Relaxed structures from a DFT study of interstitial H inside the layer in free-standing monolayer GaS

They can include metastable forms and reference structures, such as a clean host or a free molecule. Learned potentials proposed many of the starting structures, and made any amorphous part.

A slab (Ga72HS72, net moment 1 μB), relaxed in HSE06:
145
Lattice="21.5908 0 0 -10.7954 18.6982 0 0 0 21" pbc="T T F"
S -8.84 17.564 7.95
S -0.006 2.208 8.024
S 8.924 17.619 8.08
S 3.59 2.077 8.219
S 7.202 2.08 8.195
S 10.8 2.078 8.212
S 14.399 2.079 8.216
S -1.807 5.197 8.237
S 1.805 5.206 8.223
S 5.401 5.196 8.196
S 9 5.195 8.206
S 12.597 5.193 8.213
S 16.193 5.19 8.215
S -3.598 8.31 8.21
S 0 8.316 8.206
S 3.601 8.318 8.203
S 7.198 8.312 8.209
S 10.796 8.309 8.209
S 14.395 8.308 8.215
S -5.391 11.418 8.204
S -1.796 11.425 8.21
S 1.802 11.429 8.212
S 5.398 11.43 8.208
S 8.997 11.426 8.205
S 12.594 11.423 8.203
S -7.184 14.52 8.209
S -3.586 14.536 8.196
S 0.007 14.543 8.211
S 3.602 14.545 8.213
S 7.203 14.545 8.243
S 10.789 14.551 8.237
S -5.369 17.657 8.203
S -1.785 17.658 8.201
S 1.806 17.66 8.212
S 18.001 2.069 8.261
S 5.407 17.667 8.251
Ga -10.709 18.696 8.785
Ga -8.975 15.61 9.233
Ga -7.212 18.665 9.223
Ga 7.216 0.004 9.266
Ga 10.801 -0.002 9.276
Ga 14.39 0.006 9.289
Ga -1.764 3.105 9.28
Ga 1.766 3.109 9.255
Ga 5.405 3.12 9.262
Ga 8.997 3.117 9.27
Ga 12.598 3.117 9.28
Ga 16.188 3.12 9.293
Ga 0 6.245 9.279
Ga 3.61 6.242 9.271
Ga 7.198 6.232 9.27
Ga 10.796 6.232 9.276
Ga 14.395 6.231 9.281
Ga 17.983 6.24 9.285
Ga -5.394 9.348 9.277
Ga -1.798 9.349 9.277
Ga 8.998 9.35 9.274
Ga 12.594 9.348 9.275
Ga 1.801 9.35 9.274
Ga 5.398 9.352 9.273
Ga 14.4 12.448 9.272
Ga -3.596 12.464 9.271
Ga 0.002 12.466 9.276
Ga 3.601 12.468 9.278
Ga 7.199 12.456 9.28
Ga 10.797 12.457 9.275
Ga -5.382 15.574 9.259
Ga -1.795 15.582 9.27
Ga 1.804 15.583 9.279
Ga 5.393 15.58 9.293
Ga 8.997 15.621 9.289
Ga 7.237 18.679 9.304
H -0.005 0.011 10.509
Ga 7.2 0.006 11.723
Ga 10.79 -0.002 11.737
Ga 14.376 0.004 11.747
Ga 1.764 3.108 11.736
Ga 5.404 3.121 11.72
Ga 8.993 3.117 11.733
Ga 12.594 3.118 11.743
Ga 0 6.246 11.736
Ga 3.608 6.241 11.728
Ga 7.196 6.231 11.732
Ga 10.795 6.233 11.737
Ga 14.393 6.232 11.743
Ga 17.981 6.243 11.743
Ga 1.799 9.349 11.736
Ga 5.395 9.349 11.735
Ga 8.997 9.349 11.736
Ga -5.398 9.353 11.739
Ga -1.801 9.351 11.739
Ga 12.593 9.35 11.737
Ga 7.192 12.449 11.738
Ga -3.602 12.468 11.734
Ga -0.002 12.466 11.737
Ga 3.597 12.464 11.741
Ga 10.794 12.457 11.733
Ga 14.391 12.458 11.73
Ga -8.999 15.622 11.714
Ga -5.394 15.58 11.716
Ga -1.804 15.583 11.733
Ga 1.795 15.582 11.742
Ga -7.238 18.68 11.703
Ga -1.766 3.112 11.761
Ga 16.186 3.12 11.751
Ga 5.383 15.574 11.751
Ga 8.977 15.61 11.77
Ga 7.213 18.666 11.784
Ga 21.504 0.014 12.225
S 3.59 2.068 12.751
S 7.192 2.079 12.797
S 10.791 2.078 12.8
S 14.389 2.08 12.818
S 18.001 2.076 12.794
S -1.806 5.208 12.793
S 1.808 5.199 12.779
S 5.398 5.19 12.798
S 8.995 5.194 12.799
S 12.591 5.196 12.807
S 16.19 5.196 12.817
S -3.601 8.319 12.81
S 0 8.317 12.808
S 3.599 8.312 12.803
S 7.196 8.308 12.797
S 10.795 8.309 12.802
S 14.393 8.313 12.803
S -5.4 11.431 12.803
S -1.803 11.43 12.801
S 1.796 11.426 12.802
S 5.393 11.42 12.808
S 8.998 11.424 12.807
S 12.593 11.427 12.805
S -7.206 14.548 12.765
S -3.603 14.546 12.798
S -0.007 14.544 12.801
S 3.587 14.537 12.816
S 7.186 14.523 12.799
S 10.803 14.551 12.769
S -5.41 17.667 12.759
S -1.807 17.66 12.8
S 1.786 17.658 12.811
S 5.372 17.657 12.808
S -8.932 17.623 12.921
S 0.007 2.216 12.998
S 8.848 17.567 13.05

A slab (Ga72HS72, charge -1), relaxed in r2SCAN+rVV10:
145
Lattice="21.4627 0 0 -10.7314 18.5873 0 0 0 21" pbc="T T F"
S -0.038 2.102 8.133
S 3.603 2.081 8.146
S 1.791 5.174 8.15
S -8.931 17.503 8.132
S 7.166 2.061 8.186
S 10.737 2.065 8.194
S 14.307 2.065 8.199
S 17.875 2.059 8.205
S -1.794 5.177 8.196
S 5.368 5.176 8.186
S 8.944 5.164 8.196
S 12.521 5.163 8.201
S 16.097 5.162 8.202
S -3.58 8.265 8.196
S -0.002 8.265 8.196
S 3.58 8.268 8.194
S 7.157 8.266 8.194
S 10.732 8.262 8.201
S 14.308 8.261 8.202
S -5.364 11.355 8.195
S -1.787 11.36 8.194
S 1.79 11.363 8.193
S 5.368 11.364 8.195
S 8.942 11.358 8.198
S 12.518 11.359 8.202
S -7.145 14.445 8.196
S -3.575 14.454 8.196
S 0.004 14.457 8.193
S 3.579 14.458 8.196
S 7.162 14.463 8.209
S 10.721 14.451 8.205
S -5.356 17.553 8.15
S -1.781 17.555 8.195
S 1.794 17.555 8.196
S 5.375 17.559 8.209
S 8.985 17.579 8.189
Ga 5.364 3.097 9.243
Ga 3.547 6.181 9.248
Ga -3.606 18.569 9.249
Ga 3.496 0.036 9.264
Ga 1.779 3.015 9.261
Ga -1.788 3.097 9.256
Ga 8.941 3.092 9.264
Ga 12.522 3.094 9.272
Ga 16.102 3.089 9.274
Ga -3.573 6.198 9.271
Ga 0.031 6.177 9.251
Ga 7.148 6.198 9.264
Ga 10.729 6.195 9.271
Ga 14.312 6.193 9.274
Ga -5.363 9.295 9.273
Ga -1.786 9.293 9.267
Ga 1.789 9.294 9.263
Ga 5.364 9.297 9.266
Ga 8.94 9.298 9.272
Ga 12.519 9.298 9.274
Ga -7.15 12.394 9.271
Ga -3.577 12.394 9.267
Ga 0.001 12.393 9.266
Ga 3.579 12.395 9.267
Ga 7.157 12.403 9.271
Ga 10.726 12.4 9.274
Ga -8.944 15.49 9.256
Ga -5.367 15.526 9.251
Ga -1.789 15.49 9.263
Ga 1.792 15.49 9.268
Ga 5.374 15.494 9.269
Ga 8.953 15.564 9.258
Ga 0.002 18.584 9.267
Ga 3.589 18.584 9.271
Ga 7.224 18.559 9.259
Ga 0.254 0.146 9.375
H 1.737 1 10.092
Ga 10.729 -0.002 11.702
Ga 14.306 -0.002 11.706
Ga -1.783 3.091 11.695
Ga 1.777 3.106 11.672
Ga 5.357 3.093 11.679
Ga 8.937 3.092 11.7
Ga 12.519 3.094 11.709
Ga 16.1 3.092 11.71
Ga -3.572 6.195 11.706
Ga 0.017 6.186 11.694
Ga 3.557 6.185 11.691
Ga 7.146 6.194 11.7
Ga 10.728 6.194 11.708
Ga 14.311 6.194 11.711
Ga -5.364 9.295 11.71
Ga -1.788 9.293 11.703
Ga 1.788 9.292 11.7
Ga 5.363 9.293 11.702
Ga 8.939 9.295 11.709
Ga 12.519 9.297 11.71
Ga -7.153 12.396 11.706
Ga -3.577 12.392 11.703
Ga 0 12.392 11.704
Ga 3.576 12.391 11.705
Ga 7.151 12.39 11.706
Ga 10.728 12.397 11.709
Ga -8.946 15.498 11.695
Ga -5.365 15.51 11.694
Ga -1.79 15.49 11.7
Ga 1.788 15.489 11.705
Ga 5.364 15.489 11.706
Ga 8.935 15.507 11.704
Ga 10.666 18.55 11.746
Ga -7.152 18.573 11.674
Ga -3.597 18.575 11.692
Ga 7.165 18.572 11.704
S 3.571 2.062 12.737
S -0.002 2.07 12.771
S 7.148 2.061 12.762
S 10.728 2.064 12.779
S 14.305 2.064 12.786
S 17.885 2.062 12.776
S -1.785 5.166 12.769
S 1.788 5.18 12.806
S 5.359 5.16 12.762
S 8.938 5.16 12.776
S 12.518 5.163 12.782
S 16.098 5.163 12.783
S -3.576 8.263 12.783
S -0.001 8.261 12.77
S 3.577 8.259 12.769
S 7.151 8.259 12.779
S 10.73 8.26 12.782
S 14.308 8.261 12.783
S -5.364 11.359 12.783
S -1.788 11.359 12.779
S 1.787 11.358 12.778
S 5.362 11.356 12.781
S 8.94 11.357 12.785
S 12.52 11.361 12.783
S 7.148 14.448 12.779
S -7.15 14.459 12.769
S -3.578 14.456 12.77
S -0.001 14.456 12.778
S 3.573 14.454 12.782
S 10.728 14.458 12.776
S -5.351 17.546 12.808
S -8.94 17.551 12.771
S -1.791 17.556 12.769
S 1.784 17.553 12.781
S 5.355 17.554 12.78
S 8.888 17.523 12.868

A slab (Ga72HS72, charge -1), relaxed in HSE06:
145
Lattice="21.5908 0 0 -10.7954 18.6982 0 0 0 21" pbc="T T F"
S -0.037 2.116 8.133
S 3.624 2.094 8.143
S 1.802 5.206 8.147
S -8.982 17.61 8.131
S -5.386 17.656 8.141
S 7.209 2.074 8.18
S 10.801 2.077 8.188
S 14.393 2.077 8.193
S 17.983 2.071 8.201
S -1.805 5.207 8.194
S 5.4 5.208 8.182
S 8.997 5.195 8.19
S 12.596 5.194 8.196
S 16.193 5.192 8.198
S -3.601 8.313 8.191
S -0.002 8.314 8.192
S 3.601 8.317 8.19
S 7.199 8.315 8.189
S 10.795 8.311 8.196
S 14.393 8.31 8.197
S -5.396 11.422 8.189
S -1.798 11.426 8.188
S 1.801 11.43 8.188
S 5.399 11.431 8.191
S 8.994 11.426 8.193
S 12.593 11.427 8.196
S -7.189 14.532 8.19
S -3.595 14.539 8.187
S 0.005 14.542 8.186
S 3.6 14.544 8.19
S 7.203 14.547 8.202
S 10.784 14.538 8.199
S -1.791 17.658 8.186
S 1.805 17.659 8.19
S 5.405 17.663 8.203
S 9.034 17.681 8.182
Ga 3.526 0.033 9.245
Ga 1.791 3.034 9.25
Ga -1.8 3.115 9.246
Ga 5.398 3.117 9.229
Ga 8.995 3.11 9.249
Ga 0.03 6.214 9.239
Ga 3.568 6.218 9.237
Ga -8.998 15.582 9.243
Ga -5.398 15.617 9.234
Ga -1.799 15.582 9.247
Ga 9.003 15.658 9.242
Ga -3.625 18.679 9.232
Ga 7.267 18.667 9.243
Ga 12.597 3.112 9.258
Ga 16.198 3.107 9.261
Ga -3.594 6.235 9.259
Ga 7.191 6.235 9.251
Ga 10.793 6.231 9.257
Ga 14.397 6.23 9.26
Ga -1.797 9.348 9.254
Ga 1.799 9.349 9.25
Ga -5.395 9.35 9.259
Ga 5.395 9.352 9.254
Ga 8.993 9.353 9.258
Ga 12.594 9.353 9.26
Ga -7.193 12.468 9.255
Ga -3.598 12.468 9.252
Ga 0.001 12.466 9.252
Ga 3.6 12.468 9.254
Ga 7.199 12.477 9.257
Ga 10.79 12.475 9.259
Ga 1.803 15.582 9.253
Ga 5.405 15.586 9.254
Ga 0.002 18.695 9.251
Ga 3.61 18.694 9.257
Ga 0.274 0.159 9.373
H 1.749 1.01 10.094
Ga -1.795 3.11 11.708
Ga 1.788 3.122 11.682
Ga 5.389 3.112 11.689
Ga 8.99 3.111 11.709
Ga 12.594 3.112 11.718
Ga 16.196 3.11 11.72
Ga -3.594 6.232 11.718
Ga 0.017 6.223 11.706
Ga 3.578 6.223 11.703
Ga 7.189 6.23 11.711
Ga 10.792 6.231 11.718
Ga 14.396 6.23 11.721
Ga -1.798 9.349 11.714
Ga 1.798 9.348 11.711
Ga 5.394 9.348 11.713
Ga -5.396 9.351 11.719
Ga 8.992 9.351 11.719
Ga 12.594 9.352 11.72
Ga -7.196 12.47 11.715
Ga -3.599 12.467 11.712
Ga 0 12.465 11.713
Ga 3.597 12.465 11.716
Ga 7.193 12.465 11.716
Ga 10.792 12.471 11.718
Ga -9 15.589 11.705
Ga -5.397 15.602 11.701
Ga -1.801 15.582 11.707
Ga 1.798 15.581 11.714
Ga 5.396 15.581 11.716
Ga 8.987 15.599 11.711
Ga -7.198 18.686 11.678
Ga -3.618 18.685 11.699
Ga -0.003 18.695 11.71
Ga 3.596 18.695 11.716
Ga 7.207 18.681 11.712
Ga 10.73 18.661 11.759
S 3.593 2.073 12.739
S -0.002 2.083 12.776
S 7.191 2.072 12.762
S 10.792 2.075 12.779
S 14.39 2.076 12.787
S 17.991 2.072 12.779
S -1.796 5.197 12.773
S 1.799 5.209 12.808
S 5.391 5.191 12.765
S 8.991 5.191 12.777
S 12.592 5.193 12.783
S 16.194 5.193 12.785
S -3.598 8.312 12.785
S -0.001 8.311 12.773
S 3.598 8.309 12.772
S 7.194 8.308 12.781
S 10.794 8.309 12.783
S 14.394 8.311 12.784
S -5.396 11.427 12.783
S -1.799 11.427 12.78
S 1.797 11.426 12.78
S 5.393 11.423 12.783
S 8.993 11.425 12.786
S 12.595 11.428 12.783
S -7.192 14.545 12.769
S -3.599 14.542 12.77
S -0.002 14.542 12.778
S 3.593 14.54 12.783
S 7.19 14.534 12.781
S 10.791 14.544 12.777
S -8.992 17.654 12.774
S -5.385 17.651 12.804
S -1.802 17.66 12.768
S 1.794 17.657 12.781
S 5.386 17.657 12.781
S 8.94 17.627 12.869

A slab (Ga72HS72, charge -2, net moment 1 μB), relaxed in r2SCAN+rVV10:
145
Lattice="21.4627 0 0 -10.7314 18.5873 0 0 0 21" pbc="T T F"
S -0.034 2.104 8.129
S 3.601 2.084 8.143
S 1.791 5.186 8.136
S -8.93 17.505 8.126
S -5.355 17.554 8.14
S 7.166 2.063 8.177
S 10.736 2.067 8.191
S 14.306 2.065 8.19
S 17.873 2.06 8.201
S -1.797 5.18 8.188
S 5.367 5.18 8.177
S 8.945 5.167 8.186
S 12.518 5.167 8.193
S 16.095 5.165 8.192
S -3.582 8.265 8.187
S -0.004 8.271 8.188
S 3.581 8.271 8.183
S 7.155 8.269 8.191
S 10.731 8.261 8.193
S 14.306 8.263 8.202
S -5.368 11.358 8.187
S -1.789 11.363 8.186
S 1.786 11.367 8.185
S 5.368 11.368 8.186
S 8.938 11.361 8.191
S 12.518 11.362 8.194
S -7.147 14.447 8.191
S -3.575 14.455 8.192
S 0.003 14.456 8.185
S 3.575 14.459 8.19
S 7.16 14.465 8.204
S 10.717 14.453 8.205
S -1.783 17.558 8.184
S 1.794 17.557 8.186
S 5.372 17.561 8.202
S 8.985 17.582 8.178
Ga 1.779 3.046 9.242
Ga 5.371 3.104 9.237
Ga 0.026 6.183 9.244
Ga 3.55 6.189 9.24
Ga -5.368 15.529 9.246
Ga -3.605 18.571 9.24
Ga 3.502 0.033 9.256
Ga -1.787 3.1 9.251
Ga 8.939 3.1 9.26
Ga 12.528 3.102 9.27
Ga 16.094 3.097 9.269
Ga -3.576 6.2 9.263
Ga 7.153 6.196 9.26
Ga 10.728 6.197 9.265
Ga 14.311 6.188 9.271
Ga -5.359 9.302 9.271
Ga -1.796 9.3 9.264
Ga 1.795 9.3 9.258
Ga 5.359 9.306 9.262
Ga 8.948 9.302 9.27
Ga 12.511 9.304 9.272
Ga -7.152 12.395 9.265
Ga -3.579 12.389 9.264
Ga -0.001 12.395 9.26
Ga 3.58 12.39 9.264
Ga 7.154 12.406 9.265
Ga 10.725 12.392 9.271
Ga -8.943 15.494 9.253
Ga -1.782 15.498 9.26
Ga 1.785 15.498 9.264
Ga 5.372 15.497 9.266
Ga 8.946 15.573 9.255
Ga 0.003 18.58 9.262
Ga 3.587 18.585 9.264
Ga 7.225 18.553 9.253
Ga 0.273 0.158 9.382
H 1.731 0.99 10.104
Ga 14.303 -0.001 11.701
Ga -1.784 3.093 11.685
Ga 1.775 3.101 11.654
Ga 5.365 3.1 11.669
Ga 8.934 3.101 11.692
Ga 12.524 3.103 11.701
Ga 16.091 3.1 11.701
Ga -3.576 6.196 11.701
Ga 0.018 6.186 11.684
Ga 3.554 6.187 11.685
Ga 7.15 6.192 11.692
Ga 10.726 6.196 11.705
Ga 14.31 6.188 11.704
Ga -5.359 9.301 11.702
Ga -1.797 9.298 11.695
Ga 1.794 9.297 11.69
Ga 5.356 9.299 11.695
Ga 8.947 9.299 11.701
Ga 12.511 9.303 11.704
Ga -7.155 12.397 11.703
Ga -3.579 12.386 11.696
Ga -0.003 12.393 11.7
Ga 3.577 12.386 11.698
Ga 7.148 12.391 11.702
Ga 10.727 12.389 11.703
Ga -8.947 15.501 11.688
Ga -5.367 15.514 11.687
Ga -1.785 15.498 11.691
Ga 1.781 15.497 11.698
Ga 5.362 15.491 11.698
Ga 8.926 15.513 11.698
Ga 10.653 18.544 11.746
Ga -7.155 18.571 11.664
Ga -3.598 18.576 11.686
Ga -0.002 18.581 11.694
Ga 7.163 18.566 11.697
S 3.57 2.064 12.723
S -0.002 2.071 12.761
S 7.147 2.062 12.756
S 10.726 2.066 12.77
S 14.303 2.064 12.782
S 17.882 2.063 12.765
S -1.786 5.168 12.759
S 1.787 5.176 12.792
S 5.357 5.163 12.756
S 8.937 5.163 12.774
S 12.515 5.166 12.78
S 16.098 5.165 12.781
S -3.578 8.261 12.779
S -0.003 8.263 12.762
S 3.575 8.257 12.765
S 7.149 8.261 12.771
S 10.728 8.259 12.781
S 14.307 8.263 12.775
S -5.368 11.362 12.781
S -1.789 11.361 12.776
S 1.783 11.36 12.774
S 5.36 11.357 12.779
S 8.936 11.359 12.783
S 12.519 11.363 12.782
S 7.143 14.447 12.775
S -7.152 14.461 12.762
S -3.579 14.457 12.762
S -0.004 14.456 12.775
S 3.567 14.455 12.776
S 10.723 14.459 12.767
S -5.353 17.549 12.802
S -8.943 17.553 12.768
S -1.795 17.56 12.766
S 1.782 17.557 12.779
S 5.349 17.555 12.774
S 8.88 17.522 12.874

A slab (Ga72HS72, charge -2, net moment 1 μB), relaxed in r2SCAN+rVV10:
145
Lattice="21.4627 0 0 -10.7314 18.5873 0 0 0 21" pbc="T T F"
S -0.047 2.078 8.13
S 3.635 2.082 8.133
S -8.94 17.527 8.142
S 8.937 17.545 8.142
S 7.176 2.064 8.196
S 10.741 2.067 8.198
S 14.307 2.065 8.192
S 17.872 2.062 8.198
S 1.794 5.117 8.188
S -1.784 5.176 8.203
S 5.371 5.178 8.205
S 8.948 5.166 8.2
S 12.522 5.166 8.199
S 16.104 5.165 8.195
S 3.582 8.25 8.207
S -3.572 8.261 8.192
S 0.007 8.253 8.211
S 7.159 8.264 8.201
S 10.736 8.259 8.195
S 14.312 8.261 8.201
S -5.361 11.357 8.187
S -1.78 11.356 8.191
S 1.793 11.358 8.194
S 5.369 11.354 8.192
S 8.942 11.355 8.19
S 12.525 11.358 8.187
S -7.14 14.449 8.182
S 7.153 14.448 8.191
S 10.724 14.447 8.187
S -3.568 14.452 8.193
S 0.008 14.453 8.19
S 3.577 14.453 8.191
S -5.354 17.549 8.15
S -1.781 17.558 8.193
S 1.793 17.555 8.191
S 5.362 17.554 8.194
Ga -8.937 15.492 9.24
Ga -5.362 15.525 9.247
Ga 8.94 15.525 9.248
Ga 0.067 0.047 9.258
Ga 14.313 -0.001 9.266
Ga 3.507 0.054 9.267
Ga -1.784 3.098 9.254
Ga 5.377 3.102 9.258
Ga 8.949 3.099 9.274
Ga 12.532 3.102 9.276
Ga 16.092 3.1 9.271
Ga -3.566 6.197 9.27
Ga 0.064 6.151 9.259
Ga 3.524 6.152 9.258
Ga 7.156 6.195 9.278
Ga 10.732 6.196 9.273
Ga 14.319 6.187 9.274
Ga -5.351 9.297 9.27
Ga -1.782 9.29 9.27
Ga 1.802 9.288 9.272
Ga 5.359 9.291 9.273
Ga 8.954 9.296 9.275
Ga 12.518 9.302 9.27
Ga -7.148 12.396 9.259
Ga -3.569 12.385 9.265
Ga 0.006 12.39 9.265
Ga 3.586 12.384 9.27
Ga 7.154 12.392 9.265
Ga 10.734 12.386 9.264
Ga -1.778 15.494 9.263
Ga 1.79 15.494 9.268
Ga 5.374 15.488 9.265
Ga -3.604 18.571 9.25
Ga 0.005 18.581 9.27
Ga 7.189 18.562 9.251
Ga 1.793 2.804 9.372
H 1.795 1.089 10.08
Ga 3.599 0.003 11.674
Ga 14.313 0.001 11.704
Ga 21.453 0.006 11.67
Ga -1.775 3.097 11.689
Ga 5.369 3.101 11.693
Ga 8.945 3.101 11.707
Ga 12.532 3.102 11.707
Ga 16.096 3.101 11.703
Ga 1.791 3.178 11.74
Ga -3.568 6.197 11.708
Ga 0.026 6.195 11.702
Ga 3.563 6.197 11.706
Ga 7.159 6.195 11.709
Ga 10.733 6.197 11.712
Ga 14.318 6.188 11.706
Ga -5.353 9.299 11.702
Ga -1.791 9.301 11.702
Ga 1.802 9.3 11.704
Ga 5.367 9.303 11.706
Ga 8.956 9.298 11.705
Ga 12.518 9.304 11.703
Ga -7.15 12.399 11.697
Ga -3.572 12.388 11.697
Ga 0.005 12.394 11.705
Ga 3.588 12.389 11.703
Ga 7.158 12.395 11.703
Ga 10.737 12.39 11.695
Ga -8.937 15.499 11.673
Ga -5.361 15.514 11.688
Ga -1.777 15.496 11.696
Ga 1.79 15.496 11.702
Ga 5.375 15.49 11.696
Ga 8.941 15.517 11.689
Ga -3.589 18.578 11.696
Ga 0.007 18.582 11.703
Ga 7.178 18.569 11.691
S -8.94 17.562 12.736
S 0 2.065 12.768
S 3.586 2.067 12.768
S 7.161 2.062 12.771
S 10.738 2.065 12.783
S 14.312 2.063 12.785
S 17.887 2.06 12.762
S -1.781 5.166 12.772
S 5.368 5.168 12.777
S 8.948 5.164 12.788
S 12.524 5.166 12.785
S 16.104 5.163 12.785
S -3.574 8.263 12.784
S 0 8.274 12.775
S 3.588 8.271 12.784
S 7.161 8.267 12.784
S 10.738 8.263 12.785
S 14.312 8.264 12.775
S -5.364 11.364 12.777
S -1.785 11.365 12.78
S 1.792 11.367 12.782
S 5.374 11.365 12.785
S 8.947 11.364 12.78
S 12.526 11.366 12.777
S -7.15 14.464 12.759
S -3.574 14.458 12.764
S 0.005 14.458 12.779
S 3.58 14.459 12.779
S 7.161 14.457 12.77
S 10.733 14.463 12.755
S -5.345 17.547 12.809
S 8.934 17.548 12.809
S -1.785 17.558 12.773
S 1.795 17.556 12.782
S 5.368 17.555 12.77
S 1.794 5.227 12.87

A slab (Ga72HS72, charge -2, net moment 1 μB), relaxed in r2SCAN+rVV10:
145
Lattice="21.4627 0 0 -10.7314 18.5873 0 0 0 21" pbc="T T F"
S 0.041 2.097 8.148
S 17.855 2.087 8.147
S 8.939 17.499 8.142
S 3.59 2.059 8.208
S 7.158 2.064 8.204
S 10.728 2.063 8.198
S 14.297 2.059 8.205
S -1.787 5.164 8.168
S 1.793 5.179 8.204
S 5.368 5.163 8.203
S 8.943 5.164 8.199
S 12.523 5.164 8.197
S 16.096 5.176 8.201
S -3.577 8.267 8.208
S 0.003 8.263 8.205
S 3.58 8.267 8.204
S 7.156 8.26 8.202
S 10.732 8.261 8.207
S 14.308 8.264 8.198
S -5.364 11.365 8.202
S -1.789 11.365 8.202
S 1.791 11.362 8.202
S 5.363 11.357 8.202
S 8.945 11.36 8.204
S 12.52 11.359 8.202
S 7.143 14.445 8.215
S 10.742 14.448 8.214
S -7.159 14.462 8.219
S -3.576 14.458 8.204
S -0.001 14.457 8.204
S 3.579 14.456 8.21
S -8.974 17.574 8.196
S -5.374 17.56 8.214
S -1.789 17.556 8.202
S 1.789 17.557 8.208
S 5.383 17.564 8.179
Ga 18.026 0.073 9.311
Ga 21.272 0.106 9.345
Ga 19.677 2.984 9.29
Ga 1.798 3.103 9.266
Ga 5.364 3.097 9.28
Ga 8.95 3.101 9.278
Ga 12.515 3.098 9.274
Ga 16.1 3.098 9.258
Ga -3.541 6.177 9.262
Ga -0.032 6.176 9.263
Ga 3.578 6.196 9.279
Ga 7.154 6.194 9.274
Ga 10.736 6.186 9.275
Ga 14.314 6.198 9.271
Ga -5.368 9.299 9.277
Ga -1.78 9.298 9.277
Ga 1.783 9.299 9.279
Ga 5.373 9.298 9.281
Ga 8.939 9.301 9.279
Ga 12.528 9.299 9.279
Ga -7.155 12.392 9.281
Ga -3.576 12.395 9.276
Ga 0.005 12.389 9.28
Ga 3.577 12.397 9.277
Ga 7.152 12.384 9.282
Ga 10.736 12.394 9.28
Ga -5.364 15.498 9.281
Ga -1.79 15.497 9.28
Ga 1.796 15.495 9.28
Ga 5.365 15.541 9.27
Ga 8.944 15.488 9.271
Ga -8.951 15.55 9.273
Ga -7.209 18.566 9.27
Ga -3.581 18.58 9.279
Ga 0.004 18.584 9.275
Ga 3.622 18.56 9.266
H 19.695 1.003 10.071
Ga 10.732 -0.001 11.712
Ga -1.787 3.118 11.696
Ga 1.793 3.099 11.7
Ga 5.364 3.1 11.712
Ga 8.95 3.103 11.708
Ga 12.517 3.1 11.705
Ga 16.106 3.095 11.693
Ga -3.556 6.19 11.704
Ga -0.017 6.19 11.708
Ga 3.578 6.193 11.711
Ga 7.154 6.195 11.713
Ga 10.737 6.187 11.707
Ga 14.314 6.195 11.709
Ga -5.37 9.299 11.709
Ga -1.78 9.3 11.709
Ga 1.785 9.3 11.711
Ga 5.373 9.297 11.711
Ga 8.939 9.302 11.711
Ga 12.529 9.299 11.71
Ga -7.151 12.384 11.712
Ga -3.575 12.393 11.717
Ga 0.005 12.389 11.713
Ga 3.576 12.392 11.715
Ga 7.154 12.385 11.713
Ga 10.734 12.395 11.718
Ga -8.936 15.509 11.714
Ga -5.357 15.495 11.713
Ga -1.789 15.497 11.713
Ga 1.793 15.493 11.711
Ga 5.356 15.512 11.71
Ga 8.945 15.498 11.707
Ga -10.69 18.558 11.733
Ga -7.166 18.575 11.716
Ga -3.573 18.582 11.712
Ga 3.595 18.566 11.706
Ga 7.132 18.566 11.712
S 0.003 2.069 12.772
S 3.58 2.063 12.785
S 7.159 2.066 12.788
S 10.732 2.065 12.788
S 14.309 2.062 12.771
S 17.888 2.064 12.765
S -1.788 5.187 12.827
S 1.787 5.168 12.78
S 5.368 5.165 12.79
S 8.944 5.165 12.787
S 12.524 5.163 12.786
S 16.102 5.164 12.773
S -3.577 8.265 12.779
S 0.003 8.262 12.784
S 3.578 8.264 12.788
S 7.157 8.259 12.789
S 10.733 8.26 12.781
S 14.31 8.258 12.788
S -5.362 11.359 12.791
S -1.788 11.363 12.791
S 1.79 11.36 12.793
S 5.363 11.358 12.793
S 8.945 11.359 12.793
S 12.521 11.358 12.794
S -7.148 14.45 12.786
S -3.572 14.456 12.793
S -0.001 14.457 12.792
S 3.575 14.451 12.787
S 7.149 14.456 12.778
S 10.735 14.457 12.785
S 5.34 17.54 12.842
S -5.359 17.558 12.789
S -1.785 17.557 12.792
S 1.785 17.557 12.785
S 8.941 17.552 12.788
S -8.903 17.533 12.858
